First-principles data

PdRh4Zr5 [P4/mmm]; DFT (r2SCAN); Re εr at 633 nm wavelength: -5.2; dielectric loss factor ε″ at 633 nm wavelength: 8.7
C5H7FO4 [P21/c]; r2SCAN+rVV10; electron density-of-states effective mass: 11 m₀; conduction-band effective DOS at 300 K: 8.7e+20 per cm³; energy separation between the two lowest conduction bands: 0.00 eV; effective mass (holes): 22 m₀; density-of-states mass md* for holes: 18 m₀; 300 K effective density of valence-band states NV: 2e+21 per cm³